Calculated properties

Pa2GeO6 [Cc] | r2SCAN+rVV10 | shear modulus 48 GPa | Young's modulus 121 GPa